Cu5Sb (space group C2/m), (010) slab, t_film = 7.5 Å; r²SCAN; specific surface energy: 1.1 J/m²